Computed values

r2SCAN ΔSCF on r2SCAN+rVV10 geometries predicts that a C atom (bonded to H, 2 C and Ru; one of 6 alike) of intact adsorbed RuCp2 on bare Ru(0001) (coverage 0.99 per nm²) (remark: its lab check passed, but had no case like this; partly dissociated, with a bond stretched by over 18%; at best metastable, as a reacted form is lower) has a core-level C 1s binding energy (from the Fermi level, calibrated to one measured line) of 284.64 eV.

r2SCAN ΔSCF on r2SCAN+rVV10 geometries gives a C atom (in C7H20HfN3; bonded to 2 H, N and C; one of 2 alike) of the adsorbed product of the step O-Hf(NEtMe)3* + MeNH2 → O-Hf(NHMe)(NEtMe)2* + HNEtMe (earlier: Hf(NEtMe)4 binds at O-H and loses NEtMe as HNEtMe) on (101) face of alpha-cristobalite SiO2 carrying 4.9 hydroxyls per square nanometre as single silanols (adsorption density 0.61 nm⁻²) (remark: its lab check passed, but had no case like this; the product may have lower forms) a core-level C 1s binding energy (from the vacuum level of the adsorbate-free surface, calibrated to one measured line) of 290.63 eV.

PBEsol ΔSCF on r2SCAN+rVV10 geometries gives a C atom (in C6H5S; bonded to 2 C and S, and to Mo of the surface) of reacted PhSH (split into C6H5S (on Mo) and H (on Mo)) on bare Mo(110) surface (adsorption density 0.89 nm⁻²) (remark: its lab check passed, but had no case like this; other products may be lower) a core-level C 1s binding energy (from the Fermi level, calibrated to one measured line) of 284.63 eV.

PBEsol ΔSCF on r2SCAN+rVV10 geometries gives a C atom (in C12H33HfN4; bonded to 3 H and N; one of 4 alike) of reacted Hf(NEtMe)4 (turned into C12H33HfN4 (with H from the slab, on O)) on Si(100)-(2×1), with one OH and one H on each dimer, and every OH on the same side of the row (coverage 0.42 per nm²) (remark: its lab check passed, but had no case like this; other products may be lower) a core-level C 1s binding energy (from the vacuum level of the adsorbate-free surface, calibrated to one measured line) of 289.42 eV.